First-principles data

the reaction AlCl3F* → AlCl3* + F* on Al/Ir-terminated IrAl(110)
functional: harmonic transition-state theory on RPBE//rev-vdW-DF2
remark: a lower path, on which other bonds change too, may exist; only an estimate, as no saddle converged
log10 of the forward rate constant in s⁻¹ (200 °C): 0.7
log10 of the forward rate constant in s⁻¹ (300 °C): 2.8
log10 of the forward rate constant in s⁻¹ (400 °C): 4.3
log10 of the backward rate constant in s⁻¹ (300 °C, per site at unit coverages): 3.8

the reaction AlH(N(CH3)2)* → AlH* + N(CH3)2* on W(110)
functional: harmonic transition-state theory on RPBE//rev-vdW-DF2
log10 of the forward rate constant in s⁻¹ (200 °C): 6.8
log10 of the forward rate constant in s⁻¹ (300 °C): 8.0
log10 of the forward rate constant in s⁻¹ (400 °C): 8.8
log10 of the backward rate constant in s⁻¹ (300 °C, per site at unit coverages): 7.6

the reaction Mo(cyclo[CCHCHCHCHCH])(C6H6)* → Mo(C6H6)* + cyclo[CCHCHCHCHCH]* on Si-terminated tetragonal MoSi2(112)
functional: harmonic transition-state theory on rev-vdW-DF2
remark: this method missed its lab check on barriers; the path may rise further; only an estimate, as no saddle converged
log10 of the forward rate constant in s⁻¹ (200 °C): 5.4
log10 of the forward rate constant in s⁻¹ (300 °C): 6.7
log10 of the forward rate constant in s⁻¹ (400 °C): 7.6
log10 of the backward rate constant in s⁻¹ (300 °C, per site at unit coverages): -6.2

cleavage of chlorine from surface-bound SiClCH3, with SiCH3 and Cl both staying adsorbed, on TaSi2(10-12) terminated by silicon
functional: harmonic transition-state theory on r2SCAN+rVV10//rev-vdW-DF2
remark: the same calculation in rev-vdW-DF2 missed its lab check on barriers
log10 of the forward rate constant in s⁻¹ (200 °C): 8.7
log10 of the forward rate constant in s⁻¹ (300 °C): 9.4
log10 of the forward rate constant in s⁻¹ (400 °C): 9.9
log10 of the backward rate constant in s⁻¹ (300 °C, per site at unit coverages): 2.8

decomposition of surface-bound SiHF3 to surface-bound SiF3 and hydrogen adatom on Rh(111)
functional: harmonic transition-state theory on rev-vdW-DF2
remark: this method missed its lab check on barriers; it probably has a faster way to split; no saddle was found on the path
log10 of the forward rate constant in s⁻¹ (200 °C): 12.7
log10 of the forward rate constant in s⁻¹ (300 °C): 12.8
log10 of the forward rate constant in s⁻¹ (400 °C): 12.9
log10 of the backward rate constant in s⁻¹ (300 °C, per site at unit coverages): 1.6
log10 of the reaction probability per collision from the gas (300 °C): -0.8

reaction Rh(CH2CHCH2)3* + H* → Rh(CH2CHCH2)2* + CH3CHCH2* on the Al/Rh-terminated RhAl(110) surface
functional: harmonic transition-state theory on RPBE//rev-vdW-DF2
remark: the saddle is only one stage's, and another may be higher; DFT didn't follow the whole path
log10 of the forward rate constant in s⁻¹ (200 °C, per site at unit coverages): 8.7
log10 of the forward rate constant in s⁻¹ (300 °C, per site at unit coverages): 9.6
log10 of the forward rate constant in s⁻¹ (400 °C, per site at unit coverages): 10.2
log10 of the backward rate constant in s⁻¹ (300 °C, per site at unit coverages): -3.2

cleavage of iodine from surface-bound SiBr2I, with SiBr2 and I both staying adsorbed, on NbSi2(10-12) terminated by silicon
functional: harmonic transition-state theory on rev-vdW-DF2
remark: this method missed its lab check on barriers
log10 of the forward rate constant in s⁻¹ (200 °C): 11.7
log10 of the forward rate constant in s⁻¹ (300 °C): 11.8
log10 of the forward rate constant in s⁻¹ (400 °C): 11.9
log10 of the backward rate constant in s⁻¹ (300 °C, per site at unit coverages): 8.1

cleavage of chlorine from surface-bound MoCl4, with MoCl3 and Cl both staying adsorbed, on Mo3Si(110) terminated by silicon
functional: harmonic transition-state theory on optB88-vdW//rev-vdW-DF2
remark: the same calculation in rev-vdW-DF2 missed its lab check on barriers; it probably has a faster way to split
log10 of the forward rate constant in s⁻¹ (200 °C): 11.1
log10 of the forward rate constant in s⁻¹ (300 °C): 11.4
log10 of the forward rate constant in s⁻¹ (400 °C): 11.7
log10 of the backward rate constant in s⁻¹ (300 °C, per site at unit coverages): 7.2
log10 of the reaction probability per collision from the gas (300 °C): 0.0

surface reaction MoO(OH)(ads) → MoO(ads) + OH(ads) on Mo/N-terminated β-Mo2N(001)
functional: harmonic transition-state theory on r2SCAN+rVV10//rev-vdW-DF2
remark: the same calculation in rev-vdW-DF2 missed its lab check on barriers
log10 of the forward rate constant in s⁻¹ (200 °C): -3.7
log10 of the forward rate constant in s⁻¹ (300 °C): -0.8
log10 of the forward rate constant in s⁻¹ (400 °C): 1.2
log10 of the backward rate constant in s⁻¹ (300 °C, per site at unit coverages): 12.0

surface decomposition of AlH3* to AlH2* + H* on the Al termination of θ-CuAl2(001)
functional: harmonic transition-state theory on rev-vdW-DF2
remark: this method missed its lab check on barriers; the saddle is mainly another motion than the bond's breaking
log10 of the forward rate constant in s⁻¹ (200 °C): 9.2
log10 of the forward rate constant in s⁻¹ (300 °C): 9.9
log10 of the forward rate constant in s⁻¹ (400 °C): 10.5
log10 of the backward rate constant in s⁻¹ (300 °C, per site at unit coverages): 10.8
log10 of the reaction probability per collision from the gas (300 °C): 0.0

the reaction ZnF* + H* → Zn* + HF* on Ir(111)
functional: harmonic transition-state theory on RPBE//rev-vdW-DF2
remark: the saddle is only one stage's, and another may be higher; DFT didn't follow the whole path
log10 of the forward rate constant in s⁻¹ (200 °C, per site at unit coverages): 2.8
log10 of the forward rate constant in s⁻¹ (300 °C, per site at unit coverages): 4.4
log10 of the forward rate constant in s⁻¹ (400 °C, per site at unit coverages): 5.5
log10 of the backward rate constant in s⁻¹ (300 °C, per site at unit coverages): 11.3

splitting of CCHCHCC* into CHCC* + CHC* on the mixed aluminum/nickel-terminated NiAl(110) surface
functional: harmonic transition-state theory on rev-vdW-DF2
remark: this method missed its lab check on barriers
log10 of the forward rate constant in s⁻¹ (200 °C): -2.6
log10 of the forward rate constant in s⁻¹ (300 °C): 0.1
log10 of the forward rate constant in s⁻¹ (400 °C): 2.1
log10 of the backward rate constant in s⁻¹ (300 °C, per site at unit coverages): 6.8